Calculated properties

Within PBE0-D3(BJ), the gas-phase reaction NbF5(SMe2) → NbF5 + Me2S is found to have a d(Nb-S) to the leaving ligand in the reactant of 2.733 Å, a total WMBO to the leaving ligand of 0.36, a k_rel (relaxed force constant) of the bond undergoing dissociation of 72 N/m, a q_Bader(LG), reactant (LG = leaving group) of 0.17 e and a De to unrelaxed fragments of 125 kJ/mol.